- AcPO4 in P6222: HSE06 calculated E_gap 6.61 eV
- Li9Y in P4/mmm, No. 123: r2SCAN calculated E_gap 0.00 eV
- LiCuPtO2 in Cmcm, No. 63: r2SCAN calculated E_gap 0.00 eV
- Rb2NaH2(BH4) in P3m1: r2SCAN+rVV10 calculated E_gap 3.50 eV
- Th2SbTe in Fm-3m: r2SCAN+rVV10 calculated E_gap 0.00 eV
- K2CN2 in C2/m: HSE06 calculated E_gap 4.74 eV
- TlF in Cmcm, No. 63: HSE06 calculated E_gap 3.46 eV
- Tl2TeCl6 in Fm-3m, No. 225: HSE06 calculated E_gap 3.10 eV
- BiInO3 in R3c, No. 161: DD-r2SCANH with spin-orbit coupling calculated E_gap 4.36 eV
- NbWO2Cl4 in C2/m: r2SCAN+rVV10 calculated E_gap 0.00 eV
- SrPb3Ti4O12 in I4mm, No. 107: HSE06 calculated E_gap 3.19 eV
- Na2PdAs2 in Cmcm, No. 63: HSE06 calculated E_gap 0.81 eV